Relaxed structures from a DFT study of an O vacancy near the interface of amorphous La2O3 on amorphous SiO2

They can include metastable forms and reference structures, such as a clean host or a free molecule. Learned potentials proposed many of the starting structures, and made any amorphous part.

A periodic cell (La36O123Si35), relaxed in r2SCAN:
194
Lattice="11 0 0 0 11 0 0 0 26.0342" pbc="T T T"
O 4.52 5.828 0.006
La 4.907 10.491 0.036
Si 1.364 3.883 0.085
O 5.701 8.143 0.266
O 0.907 8.198 0.289
La 1.323 0.836 0.48
O 7.395 10.831 0.55
O 9.951 0.44 0.85
La 8.7 3 0.805
O 0.109 3.256 0.899
O 2.729 3.348 0.861
La 10.312 6.461 0.931
O 3.02 10.39 1.092
La 2.783 7.132 1.393
O 6.032 3.347 1.568
O 8.782 4.985 2.219
O 5.382 10.656 2.446
La 7.225 9.073 2.524
O 0.886 6.149 2.618
O 9.511 8.353 2.642
La 6.434 5.423 2.787
O 1.235 0.806 2.927
O 8.53 2.042 2.899
O 4.085 5.845 2.937
La 10.024 0.039 3.314
La 2.718 3.965 3.317
La 6.262 1.677 3.45
O 2.613 8.335 3.439
La 3.168 10.618 3.47
O 6.337 7.569 4.056
O 3.797 2.164 4.195
La 9.609 3.941 4.264
La 0.177 7.588 4.303
O 7.89 10.28 4.44
O 6.812 4.104 4.521
O 0.99 3.736 4.842
O 10.168 1.694 5.04
La 3.95 7.247 5.03
O 0.209 9.859 5.107
La 1.357 1.573 5.633
O 3.558 5.012 5.607
O 9.955 5.809 5.67
O 6.286 1.536 5.755
O 3.067 10.47 5.986
La 7.389 8.476 6.13
La 5.287 3.565 6.291
O 1.746 7.422 6.254
La 8.42 0.974 6.388
La 1.465 5.087 6.847
O 5.229 8.13 6.937
La 1.259 9.576 7.136
O 1.562 2.677 7.648
O 8.726 3.045 7.596
O 7.301 10.311 7.626
La 4.83 10.515 7.737
O 10.476 0.28 7.847
La 8.818 5.573 7.891
O 8.78 7.9 7.896
O 6.294 4.972 8.023
O 5.022 1.996 8.343
O 10.937 5.023 8.69
O 2.913 5.235 8.837
O 2.661 10.826 8.814
La 10.517 2.5 9.087
La 4.814 6.654 9.059
La 9.158 9.876 9.216
La 7.022 2.908 9.325
La 3.066 2.32 9.45
O 4.875 9.101 9.8
O 8.729 1.325 10.126
O 8.439 4.626 10.167
O 0.175 8.883 10.381
La 1.296 5.61 10.494
O 1.2 3.217 10.77
La 2.482 9.536 10.751
O 3.056 7.163 11.046
O 6.014 6.616 11.165
O 8.304 9.759 11.422
O 4.041 3.793 11.488
O 3.088 0.874 11.569
O 6.479 2.539 11.592
La 6.199 8.899 11.738
La 7.942 5.298 12.196
Si 5.258 3.203 12.415
La 8.234 1.047 12.497
La 10.168 8.691 12.583
O 10.575 6.202 12.698
Si 4.245 0.445 12.768
La 4.214 6.141 12.797
La 1.966 2.619 12.861
O 0.104 1.344 13.034
O 1.428 9.423 13.024
O 1.893 5.063 13.106
O 5.838 4.471 13.239
O 4.553 2.04 13.33
O 8.844 3.303 13.258
O 8.097 7.593 13.304
Si 0.539 5.589 13.841
O 5.638 7.766 13.915
O 9.588 10.528 13.989
O 3.216 0.107 14.067
O 6.834 0.311 14.334
Si 10.653 0.643 14.429
Si 2.035 10.053 14.377
O 10.86 4.322 14.631
Si 7.112 7.735 14.603
Si 9.506 3.379 14.718
O 0.976 6.724 14.96
O 0.912 10.931 15.2
O 9.971 1.908 15.263
O 2.605 8.794 15.252
O 3.578 6.267 15.368
O 7.428 9.018 15.527
O 7.421 6.453 15.567
O 8.392 4.029 15.716
Si 2.292 7.291 15.718
Si 6.968 10.574 15.737
O 5.715 4.632 16.177
Si 7.302 5.056 16.34
Si 4.317 5.337 16.547
O 5.602 10.475 16.683
O 8.037 0.287 16.778
O 3.165 4.25 16.887
O 2.2 7.298 17.335
O 1.001 2.945 17.743
O 4.59 6.351 17.777
O 7.663 5.155 17.934
Si 8.39 1.138 18.081
O 9.996 1.342 18.221
O 7.667 2.593 18.153
Si 2.423 3.58 18.158
O 4.094 8.925 18.241
Si 5.306 9.994 18.188
Si 3.504 7.445 18.314
O 3.418 2.428 18.671
Si 10.827 2.593 18.81
Si 8.196 3.947 18.879
O 6.63 9.287 18.86
O 9.819 3.859 18.968
O 4.852 0.254 19.12
O 2.05 4.684 19.291
O 7.911 0.45 19.468
Si 3.813 1.299 19.752
O 3.112 7.019 19.808
Si 7.617 9.956 19.959
O 9.063 9.245 20.214
O 2.487 0.519 20.269
O 0.503 2.25 20.254
O 7.643 4.084 20.398
Si 2.642 5.617 20.469
O 4.472 2.126 20.995
Si 1.169 1.019 21.087
O 3.901 4.791 21.051
O 0.376 8.274 21.153
O 0.055 10.86 21.153
Si 10.276 9.455 21.288
O 6.757 10.009 21.329
O 1.597 6.026 21.649
Si 4.44 3.502 21.844
Si 7.488 3.86 21.985
Si 1.391 7.557 22.193
O 2.901 8.201 22.221
O 5.912 3.847 22.378
O 1.695 1.503 22.544
O 8.103 2.444 22.511
O 9.58 9.408 22.74
O 8.14 5.075 22.814
Si 6.335 10.095 22.855
O 3.537 3.312 23.182
O 4.783 9.747 23.171
O 6.468 0.58 23.473
Si 3.888 8.418 23.463
O 0.852 7.792 23.7
O 7.203 9.049 23.731
Si 2.496 2.177 23.782
O 4.91 7.224 23.818
Si 7.604 1.688 23.868
Si 8.783 8.725 23.943
O 9.013 7.149 24.079
Si 8.305 5.698 24.297
O 8.838 0.897 24.584
O 1.4 2.983 24.692
O 0.964 10.358 24.731
O 3.409 1.329 24.819
O 3.035 8.685 24.831
O 6.977 2.693 24.941
Si 1.329 8.836 24.914
O 6.854 5.974 25.019
O 9.192 4.891 25.332
Si 5.515 6.868 25.313
O 9.213 9.348 25.369
La 4.862 3.55 25.694
Si 8.841 10.857 25.88
O 1.357 5.464 25.969

A periodic cell (La36O123Si35, charge -2), relaxed in r2SCAN:
194
Lattice="11 0 0 0 11 0 0 0 26.0342" pbc="T T T"
Si 1.4 3.87 0.093
La 4.923 10.428 0.07
O 5.735 8.086 0.24
O 0.939 8.154 0.348
La 1.338 0.832 0.492
O 7.413 10.821 0.561
O 9.982 0.391 0.838
La 8.718 2.987 0.816
O 0.137 3.265 0.902
O 2.752 3.305 0.862
La 10.333 6.392 1.014
O 3.032 10.423 1.064
La 2.818 6.993 1.439
O 6.217 3.259 1.498
O 8.788 4.936 2.247
O 5.398 10.507 2.419
La 7.246 8.93 2.493
O 9.534 8.228 2.614
O 0.919 6.042 2.681
O 1.274 0.809 2.896
O 8.641 1.984 2.859
La 6.444 5.261 2.875
O 4.069 5.691 2.941
La 6.382 1.484 3.414
La 2.621 3.777 3.401
O 2.663 8.274 3.441
La 10.07 10.981 3.354
La 3.154 10.587 3.503
O 4.244 2.365 3.95
O 6.373 7.453 4.034
La 0.171 7.513 4.34
La 9.6 3.789 4.369
O 7.868 10.203 4.364
O 7.005 4.007 4.598
O 0.988 3.413 5.013
La 3.913 7.106 5.032
O 10.053 1.503 5.097
O 0.251 9.78 5.145
O 3.497 4.865 5.605
O 6.297 1.403 5.729
O 10.082 5.673 5.684
O 3.187 10.933 5.809
La 1.144 1.184 6.116
La 7.364 8.508 6.102
La 5.264 3.405 6.156
O 1.733 7.26 6.217
La 8.389 0.959 6.526
La 1.376 4.942 6.818
O 5.139 8.131 6.836
O 9.306 8.133 7.396
La 0.615 9.034 7.417
O 8.732 3.111 7.531
La 4.612 10.489 7.631
O 7.193 10.222 7.656
O 10.409 0.242 7.837
O 1.404 2.646 7.918
La 8.802 5.68 7.913
O 6.23 4.947 8.015
O 4.88 1.989 8.252
O 2.37 10.155 8.473
O 10.881 5.196 8.672
O 2.869 5.153 8.884
La 4.772 6.672 8.993
La 6.929 2.916 9.217
La 10.367 2.645 9.288
La 8.925 9.889 9.295
La 3.111 2.854 9.472
O 4.776 9.067 9.776
O 8.533 1.317 10.014
O 8.566 4.418 10.079
O 0.1 8.855 10.199
La 1.078 5.806 10.551
La 2.412 9.545 10.652
O 1.118 3.404 10.829
O 2.872 7.213 11.024
O 5.774 6.475 11.15
O 3.138 0.998 11.372
O 6.404 2.844 11.527
O 3.916 3.948 11.613
La 6.194 8.795 11.563
O 8.22 9.985 11.56
La 7.843 5.357 11.992
Si 4.321 0.545 12.534
La 7.994 1.109 12.524
Si 5.194 3.364 12.463
La 10.012 8.717 12.498
O 10.586 6.278 12.704
La 1.937 2.662 12.821
La 4.087 6.23 12.802
O 0.007 1.448 12.864
O 1.3 9.42 12.944
O 8.761 3.409 13.208
O 1.84 5.082 13.218
O 4.537 2.095 13.273
O 8.045 7.544 13.321
O 5.74 4.588 13.352
O 3.285 10.991 13.768
Si 0.483 5.657 13.892
O 5.579 7.819 13.883
O 9.56 10.6 13.961
Si 2.011 10.105 14.206
Si 10.617 0.749 14.278
O 6.812 0.511 14.481
Si 7.038 7.763 14.579
Si 9.409 3.464 14.666
O 10.728 4.448 14.686
O 0.988 0.148 14.982
O 0.917 6.792 15.02
O 9.938 1.991 15.163
O 2.515 8.899 15.206
O 3.528 6.382 15.409
O 7.378 9.083 15.456
O 7.311 6.541 15.646
O 8.283 4.058 15.697
Si 2.234 7.407 15.724
Si 6.957 10.623 15.775
O 5.638 4.679 16.226
Si 7.228 5.102 16.338
Si 4.254 5.42 16.556
O 5.593 10.498 16.729
O 8.058 0.227 16.856
O 3.097 4.333 16.89
O 2.159 7.449 17.347
O 1.001 2.957 17.765
O 4.522 6.41 17.811
O 7.624 5.157 17.937
Si 8.404 1.133 18.114
O 7.67 2.582 18.149
O 10.009 1.351 18.24
Si 2.415 3.615 18.16
Si 5.312 10.03 18.233
Si 3.453 7.518 18.341
O 4.086 8.982 18.328
O 3.441 2.47 18.637
Si 10.82 2.615 18.822
Si 8.178 3.949 18.861
O 6.641 9.318 18.89
O 9.806 3.878 18.953
O 4.878 0.307 19.155
O 2.045 4.686 19.328
O 7.939 0.476 19.525
Si 3.821 1.359 19.743
O 3.031 7.061 19.82
Si 7.63 9.976 19.992
O 2.487 0.579 20.241
O 9.074 9.256 20.24
O 0.48 2.279 20.278
O 7.64 4.061 20.388
Si 2.626 5.645 20.49
O 4.46 2.197 20.982
Si 1.175 1.048 21.09
O 3.918 4.864 21.065
O 0.083 10.866 21.147
O 0.367 8.274 21.203
Si 10.287 9.473 21.317
O 6.758 10.013 21.351
O 1.575 6.018 21.675
Si 4.447 3.562 21.852
Si 7.505 3.822 21.976
Si 1.377 7.544 22.243
O 2.889 8.181 22.25
O 5.93 3.873 22.37
O 1.713 1.521 22.54
O 8.088 2.377 22.464
O 8.216 5.002 22.8
O 9.584 9.46 22.763
Si 6.328 10.076 22.877
O 3.535 3.356 23.174
O 4.778 9.713 23.173
O 6.455 0.559 23.495
Si 3.888 8.385 23.487
O 7.206 9.026 23.729
Si 2.519 2.199 23.782
O 4.911 7.184 23.804
O 0.853 7.755 23.75
Si 7.62 1.653 23.856
Si 8.79 8.713 23.937
O 9.031 7.137 23.962
Si 8.356 5.684 24.266
O 8.844 0.844 24.565
O 1.413 2.988 24.686
O 0.979 10.309 24.749
O 3.444 1.341 24.786
O 7.024 2.703 24.89
O 6.895 5.963 24.949
O 3.053 8.639 24.861
Si 1.347 8.794 24.976
O 9.242 4.917 25.327
Si 5.546 6.814 25.289
O 9.2 9.3 25.38
La 4.908 3.471 25.753
Si 8.856 10.826 25.888
O 1.412 5.45 25.979
O 4.573 5.757 26.016

A periodic cell (La36O123Si35, charge -1, net moment 1 μB), relaxed in r2SCAN:
194
Lattice="11 0 0 0 11 0 0 0 26.0342" pbc="T T T"
Si 1.346 3.919 0.059
O 4.554 5.761 0.06
La 4.906 10.537 0.086
O 0.897 8.203 0.294
O 5.713 8.079 0.365
La 1.383 0.857 0.496
O 7.445 10.808 0.604
O 9.994 0.454 0.83
La 8.694 3.04 0.812
O 0.091 3.315 0.89
O 2.686 3.366 0.853
La 10.34 6.455 0.943
O 3.004 10.286 1.124
La 2.827 7.203 1.37
O 6.215 3.481 1.543
O 8.817 4.995 2.265
La 7.233 9.062 2.541
O 0.954 6.159 2.618
O 9.551 8.324 2.617
O 5.405 10.56 2.558
La 6.427 5.492 2.735
O 1.248 0.839 2.928
O 8.483 2.006 2.911
O 4.075 5.872 2.954
La 10.039 0.047 3.289
La 6.189 1.742 3.282
La 2.616 4.069 3.276
O 2.606 8.344 3.451
La 3.175 10.596 3.477
O 6.327 7.581 4.098
O 3.668 2.292 4.32
La 9.493 3.942 4.32
La 0.172 7.593 4.28
O 6.764 4.145 4.487
O 8.001 10.158 4.517
O 0.911 3.812 4.834
O 10.174 1.687 5.023
La 3.944 7.263 5.038
O 0.272 9.873 5.045
La 1.396 1.634 5.535
O 6.266 1.53 5.606
O 3.508 5.064 5.635
O 9.855 5.862 5.684
O 3.103 10.443 5.989
La 7.392 8.427 6.136
La 5.213 3.519 6.191
La 8.361 0.942 6.296
O 1.706 7.441 6.276
La 1.427 5.113 6.84
O 5.214 8.094 6.974
La 1.241 9.616 7.097
O 1.548 2.671 7.616
O 8.688 3.032 7.553
O 7.271 10.314 7.607
La 4.811 10.476 7.734
O 10.426 0.254 7.839
La 8.772 5.567 7.895
O 6.244 4.94 8.024
O 8.719 7.88 7.977
O 4.997 1.964 8.287
O 10.896 5.006 8.684
O 2.871 5.212 8.846
O 2.63 10.827 8.815
La 10.486 2.466 9.015
La 4.787 6.614 9.022
La 9.11 9.884 9.206
La 6.982 2.892 9.271
La 3.038 2.304 9.402
O 4.834 9.087 9.809
O 8.704 1.324 10.119
O 8.393 4.609 10.156
O 0.128 8.89 10.402
La 1.255 5.579 10.482
O 1.168 3.183 10.741
La 2.438 9.522 10.736
O 3.002 7.15 11.053
O 5.974 6.594 11.157
O 8.255 9.764 11.428
O 3.998 3.783 11.479
O 3.065 0.853 11.556
O 6.435 2.529 11.556
La 6.157 8.879 11.717
La 7.9 5.284 12.171
Si 5.222 3.19 12.392
La 8.199 1.046 12.469
La 10.13 8.689 12.57
O 10.544 6.197 12.692
Si 4.217 0.43 12.758
La 1.935 2.598 12.822
La 4.174 6.124 12.774
O 0.061 1.342 13.026
O 1.392 9.421 13.021
O 1.854 5.038 13.108
O 5.804 4.453 13.223
O 4.524 2.027 13.313
O 8.805 3.299 13.254
O 8.062 7.577 13.296
Si 0.503 5.58 13.836
O 5.601 7.749 13.909
O 9.549 10.526 13.987
O 3.183 0.103 14.059
O 6.804 0.329 14.343
Si 10.613 0.642 14.421
Si 1.998 10.054 14.369
O 10.81 4.33 14.638
Si 7.076 7.726 14.59
Si 9.466 3.376 14.712
O 0.947 6.718 14.954
O 0.877 10.935 15.193
O 9.937 1.908 15.26
O 2.566 8.799 15.252
O 3.547 6.272 15.358
O 7.39 9.015 15.509
O 7.39 6.454 15.569
O 8.351 4.021 15.715
Si 2.26 7.292 15.71
Si 6.941 10.573 15.731
O 5.679 4.632 16.162
Si 7.265 5.053 16.334
Si 4.286 5.343 16.534
O 5.581 10.469 16.688
O 8.015 0.27 16.78
O 3.136 4.259 16.88
O 2.174 7.298 17.328
O 0.977 2.958 17.718
O 4.565 6.355 17.765
O 7.615 5.145 17.931
Si 8.367 1.129 18.077
Si 2.399 3.583 18.149
O 9.973 1.346 18.197
O 7.636 2.581 18.154
O 4.07 8.924 18.241
Si 5.284 9.992 18.194
Si 3.478 7.444 18.309
O 3.39 2.421 18.647
Si 10.798 2.604 18.778
Si 8.164 3.941 18.872
O 9.789 3.868 18.927
O 6.605 9.287 18.876
O 4.824 0.254 19.119
O 2.033 4.679 19.292
O 7.906 0.441 19.468
Si 3.784 1.305 19.742
O 3.087 7.016 19.8
Si 7.601 9.951 19.973
O 0.472 2.267 20.221
O 9.044 9.23 20.218
O 2.454 0.531 20.255
O 7.64 4.074 20.397
Si 2.619 5.617 20.472
O 4.445 2.138 20.974
Si 1.13 1.038 21.064
O 3.881 4.799 21.056
O 0.017 10.877 21.113
O 0.387 8.3 21.157
Si 10.265 9.462 21.287
O 6.748 10.02 21.344
O 1.565 6.031 21.64
Si 4.423 3.504 21.845
Si 7.482 3.839 21.987
Si 1.387 7.563 22.205
O 2.917 8.157 22.245
O 5.903 3.833 22.357
O 1.632 1.54 22.514
O 8.096 2.413 22.488
O 9.575 9.436 22.738
O 8.139 5.045 22.819
Si 6.323 10.1 22.875
O 3.517 3.301 23.172
O 4.775 9.73 23.172
O 6.444 0.59 23.485
Si 3.89 8.401 23.5
O 0.831 7.814 23.699
O 7.206 9.066 23.744
Si 2.446 2.189 23.762
Si 7.612 1.676 23.867
O 4.91 7.22 23.89
Si 8.787 8.731 23.939
O 9.017 7.153 24.005
Si 8.317 5.707 24.29
O 8.829 0.855 24.571
O 1.366 3.017 24.668
O 0.952 10.373 24.743
O 3.323 1.295 24.774
O 3.011 8.681 24.84
O 7.028 2.716 24.922
Si 1.313 8.852 24.923
O 6.891 6.003 25.028
O 9.221 4.92 25.325
Si 5.527 6.825 25.378
O 9.228 9.331 25.37
La 4.856 3.395 25.752
O 1.364 5.5 25.941
Si 8.87 10.847 25.892

A periodic cell (La36O123Si35, charge +1, net moment 1 μB), relaxed in r2SCAN:
194
Lattice="11 0 0 0 11 0 0 0 26.0342" pbc="T T T"
Si 1.326 3.873 0.052
O 5.655 8.122 0.239
O 0.889 8.207 0.262
La 1.312 0.818 0.435
O 7.372 10.835 0.55
O 9.929 0.439 0.813
La 8.693 2.993 0.773
O 2.707 3.34 0.806
O 0.084 3.269 0.907
La 10.308 6.455 0.86
O 3.007 10.348 1.061
La 2.776 7.176 1.347
O 5.993 3.376 1.559
O 8.786 5.002 2.187
O 5.37 10.671 2.426
La 7.239 9.093 2.51
O 0.9 6.179 2.557
O 9.504 8.382 2.609
La 6.455 5.447 2.744
O 1.268 0.85 2.889
O 8.534 2.064 2.897
O 4.108 5.884 2.917
La 2.744 4.01 3.232
La 10.052 0.077 3.29
La 6.262 1.686 3.402
O 2.626 8.346 3.417
La 3.166 10.61 3.428
O 6.359 7.595 4.07
O 3.812 2.236 4.197
La 9.649 3.959 4.202
La 0.193 7.635 4.217
O 7.909 10.294 4.436
O 6.847 4.163 4.511
O 1.022 3.804 4.756
O 10.232 1.734 5.037
La 3.979 7.247 4.998
O 0.259 9.886 4.991
La 1.47 1.642 5.536
O 3.57 5.046 5.616
O 6.336 1.563 5.713
O 10.026 5.786 5.698
O 3.078 10.618 5.984
La 7.372 8.533 6.122
La 5.324 3.58 6.209
O 1.768 7.446 6.165
La 8.461 0.996 6.349
La 1.403 5.183 6.74
O 5.239 8.18 6.972
La 1.306 9.581 7.075
O 1.667 2.789 7.577
O 8.748 3.037 7.609
O 7.375 10.365 7.676
La 4.801 10.609 7.794
O 10.523 0.228 7.872
La 8.828 5.544 7.868
O 8.74 7.877 7.903
O 6.206 4.912 8.107
O 5.049 1.992 8.339
O 10.961 5.093 8.69
O 2.674 10.359 8.807
O 2.921 5.415 8.859
La 10.68 2.491 9.001
La 4.904 6.795 9.062
La 9.179 9.827 9.175
La 7.073 2.876 9.319
La 3.275 3.146 9.28
O 5.055 9.169 9.918
O 8.899 1.331 10.122
O 8.448 4.609 10.142
La 1.125 6.06 10.484
O 1.381 3.034 10.645
O 0.323 8.402 10.57
La 2.709 9.565 10.897
O 3.158 7.198 11.117
O 6.11 6.671 11.169
O 8.494 9.769 11.446
O 6.54 2.364 11.644
O 4.179 3.733 11.567
La 6.345 8.901 11.788
O 3.584 0.621 11.974
La 8.042 5.372 12.162
La 8.538 1.137 12.328
Si 5.417 3.157 12.493
O 10.596 6.175 12.633
La 2.132 2.518 12.702
La 10.275 8.698 12.713
La 4.27 6.08 12.807
O 0.14 1.416 13.06
O 1.888 4.991 13.066
O 1.52 9.611 13.123
O 8.884 3.362 13.244
O 6.026 4.489 13.179
Si 4.568 0.483 13.377
O 8.161 7.621 13.385
O 4.709 2.165 13.592
Si 0.553 5.56 13.797
O 5.658 7.722 13.906
O 9.587 10.64 14.021
O 6.077 0.125 14.289
O 3.387 0.11 14.477
Si 10.677 0.738 14.474
Si 2.091 10.14 14.536
Si 7.11 7.745 14.631
Si 9.482 3.457 14.733
O 10.801 4.435 14.698
O 0.971 6.793 14.822
O 0.928 0.048 15.271
O 9.962 1.995 15.276
O 3.517 6.261 15.369
O 2.545 8.82 15.379
O 7.342 9.126 15.449
O 8.312 4.071 15.693
O 7.4 6.538 15.674
Si 2.232 7.286 15.714
Si 6.614 10.544 15.731
O 5.651 4.688 16.153
Si 7.24 5.094 16.358
O 7.685 0.514 16.508
Si 4.235 5.333 16.569
O 5.398 10.298 16.784
O 3.102 4.23 16.916
O 2.065 7.205 17.321
O 0.917 2.87 17.683
O 4.478 6.347 17.805
Si 8.195 1.162 17.901
O 9.811 1.331 18.02
O 7.582 5.16 17.951
O 7.496 2.604 18.148
Si 2.329 3.505 18.146
Si 3.331 7.375 18.348
Si 5.137 9.874 18.318
O 3.878 8.872 18.372
O 3.332 2.349 18.643
Si 10.695 2.512 18.698
O 9.717 3.797 18.898
Si 8.099 3.929 18.873
O 6.452 9.137 18.971
O 4.765 0.189 19.192
O 7.778 0.309 19.199
O 1.917 4.55 19.324
Si 3.715 1.258 19.767
O 2.899 6.918 19.811
Si 7.536 9.903 19.915
O 0.329 2.119 20.147
O 8.984 9.209 20.18
O 2.388 0.48 20.269
O 7.576 4.061 20.398
Si 2.489 5.513 20.488
O 4.375 2.1 20.996
O 3.8 4.755 21.045
Si 1.051 0.976 21.053
O 0.282 8.194 21.137
O 10.979 10.785 21.159
Si 10.194 9.386 21.269
O 6.787 10.152 21.328
O 1.47 5.933 21.686
Si 4.354 3.477 21.841
Si 7.405 3.825 21.979
Si 1.302 7.487 22.184
O 2.822 8.111 22.187
O 5.827 3.828 22.371
O 1.573 1.54 22.487
O 7.997 2.391 22.485
O 9.497 9.347 22.717
O 8.072 5.027 22.813
Si 6.273 10.104 22.827
O 4.717 9.71 23.042
O 3.458 3.294 23.184
Si 3.832 8.388 23.398
O 6.362 0.557 23.541
Si 2.402 2.152 23.745
O 0.779 7.77 23.689
O 7.122 9.04 23.704
O 4.872 7.215 23.783
Si 7.533 1.659 23.866
Si 8.698 8.7 23.931
O 8.915 7.124 24.086
Si 8.232 5.661 24.29
O 8.784 0.871 24.552
O 1.316 2.947 24.679
O 0.906 10.351 24.692
O 3.312 1.278 24.764
O 2.991 8.687 24.768
O 6.948 2.687 24.941
Si 1.286 8.832 24.871
O 6.776 5.914 25.014
O 9.145 4.87 25.314
Si 5.456 6.851 25.28
O 9.148 9.327 25.35
La 4.833 3.561 25.649
O 1.323 5.453 25.918
Si 8.81 10.846 25.857
O 4.439 5.826 26
La 4.89 10.471 26.028

A periodic cell (La36O123Si35, charge +1, net moment 1 μB), relaxed in r2SCAN:
194
Lattice="11 0 0 0 11 0 0 0 26.0342" pbc="T T T"
La 4.907 10.461 0.029
Si 1.343 3.885 0.088
O 5.695 8.106 0.271
O 0.894 8.199 0.299
La 1.324 0.83 0.451
O 7.39 10.834 0.56
O 9.943 0.458 0.822
La 8.699 2.984 0.798
O 2.717 3.35 0.848
O 0.093 3.281 0.927
La 10.312 6.443 0.902
O 3.016 10.367 1.064
La 2.787 7.124 1.355
O 5.992 3.319 1.59
O 8.769 4.981 2.201
O 5.379 10.627 2.443
La 7.25 9.054 2.502
O 0.887 6.126 2.601
O 9.534 8.373 2.633
La 6.442 5.389 2.799
O 1.251 0.843 2.879
O 8.522 2.024 2.903
O 4.11 5.865 2.922
La 10.052 0.049 3.282
La 2.749 3.988 3.281
La 6.266 1.642 3.444
O 2.616 8.315 3.397
La 3.149 10.587 3.434
O 6.391 7.549 4.053
La 9.662 3.953 4.213
La 0.221 7.607 4.247
O 3.762 2.187 4.258
O 7.941 10.256 4.438
O 6.812 4.035 4.528
O 1.025 3.767 4.808
O 10.211 1.717 5.015
La 4.003 7.281 4.998
O 0.355 9.912 5.014
La 1.414 1.599 5.548
O 3.622 5.048 5.595
O 9.941 5.823 5.635
O 6.244 1.424 5.771
O 3.234 10.347 5.907
La 7.485 8.451 6.09
O 1.785 7.43 6.19
La 8.447 0.984 6.343
La 5.283 3.525 6.264
La 1.528 5.124 6.8
O 5.333 8.109 6.94
La 1.382 9.586 7.052
O 1.648 2.697 7.576
O 8.725 3.044 7.574
O 7.423 10.293 7.599
La 4.957 10.559 7.604
O 10.56 0.275 7.785
La 8.861 5.568 7.838
O 8.876 7.886 7.893
O 6.32 4.947 8.041
O 5.11 1.99 8.324
O 10.981 5.036 8.634
O 2.772 10.798 8.699
O 2.946 5.419 8.786
La 10.623 2.551 8.955
La 4.889 6.686 8.988
La 9.299 9.849 9.153
La 7.05 2.943 9.306
La 3.115 2.198 9.413
O 4.978 9.174 9.834
O 8.881 1.34 10.062
O 8.503 4.589 10.159
La 1.361 5.651 10.451
O 0.266 8.916 10.456
O 1.253 3.277 10.673
La 2.589 9.656 10.748
O 6.171 6.656 11.11
O 3.186 7.17 11.129
O 2.911 0.898 11.386
O 8.443 9.779 11.402
O 4.137 3.684 11.485
O 6.477 2.247 11.608
La 6.314 8.858 11.623
La 8.561 1.121 12.245
La 8.096 5.378 12.154
Si 5.379 3.14 12.383
O 10.652 6.231 12.615
La 10.297 8.736 12.605
La 2.039 2.5 12.694
La 4.278 6.088 12.776
O 0.011 1.385 12.963
O 6.024 4.444 13.084
O 1.934 5.012 13.086
O 1.595 9.546 13.065
O 8.852 3.335 13.237
O 8.175 7.641 13.335
O 4.657 2.144 13.527
Si 4.872 0.537 13.715
Si 0.585 5.59 13.781
O 5.665 7.819 13.845
O 9.607 10.582 14.056
Si 10.67 0.728 14.419
O 3.503 10.999 14.363
Si 2.133 10.102 14.461
O 6.246 0.309 14.578
O 10.809 4.429 14.628
Si 7.121 7.763 14.567
Si 9.496 3.445 14.704
O 0.998 6.774 14.866
O 1.04 0.138 15.12
O 10.001 1.989 15.261
O 3.565 6.288 15.381
O 2.543 8.836 15.393
O 7.38 9.097 15.465
O 7.375 6.521 15.591
O 8.345 4.07 15.684
Si 2.262 7.29 15.73
Si 6.776 10.506 15.922
O 5.678 4.673 16.15
Si 7.267 5.096 16.33
Si 4.273 5.343 16.57
O 7.874 0.388 16.71
O 3.14 4.239 16.919
O 5.479 10.314 16.87
O 2.121 7.226 17.341
O 0.978 2.876 17.734
O 4.526 6.344 17.817
O 7.623 5.169 17.924
Si 8.303 1.161 18.063
O 9.909 1.335 18.162
O 7.585 2.608 18.173
Si 2.393 3.521 18.169
Si 3.386 7.376 18.369
O 3.95 8.87 18.411
Si 5.193 9.883 18.401
O 3.407 2.368 18.658
Si 10.77 2.565 18.777
O 9.777 3.847 18.913
Si 8.155 3.963 18.875
O 6.539 9.177 19.009
O 4.801 0.194 19.261
O 1.982 4.573 19.338
O 7.832 0.379 19.386
Si 3.75 1.282 19.805
O 2.953 6.936 19.834
Si 7.59 9.923 20.005
O 0.392 2.207 20.239
O 9.04 9.228 20.228
O 2.408 0.518 20.284
O 7.626 4.091 20.4
Si 2.533 5.535 20.514
O 4.399 2.125 21.034
Si 1.091 1.016 21.104
O 3.839 4.78 21.08
O 0.345 8.242 21.173
O 0.005 10.836 21.197
Si 10.247 9.421 21.319
O 6.792 10.088 21.393
O 1.496 5.953 21.695
Si 4.395 3.504 21.875
Si 7.453 3.841 21.985
Si 1.343 7.501 22.218
O 2.868 8.111 22.23
O 5.876 3.852 22.374
O 1.636 1.543 22.537
O 8.03 2.4 22.488
O 8.126 5.037 22.823
O 9.534 9.365 22.758
Si 6.296 10.098 22.897
O 4.742 9.71 23.135
O 3.502 3.323 23.219
Si 3.865 8.373 23.456
O 6.386 0.574 23.552
O 0.809 7.763 23.72
Si 2.451 2.18 23.788
O 4.913 7.202 23.816
O 7.161 9.051 23.773
Si 7.563 1.672 23.874
Si 8.739 8.704 23.971
O 8.958 7.127 24.105
Si 8.28 5.66 24.307
O 8.804 0.865 24.556
O 1.351 2.969 24.707
O 0.95 10.34 24.71
O 3.364 1.313 24.807
O 3.015 8.647 24.824
O 6.983 2.705 24.945
Si 1.309 8.819 24.913
O 6.826 5.912 25.032
O 9.191 4.864 25.328
Si 5.502 6.834 25.312
O 9.192 9.33 25.388
La 4.852 3.532 25.691
O 1.345 5.464 25.948
Si 8.828 10.852 25.872
O 4.487 5.803 26.023
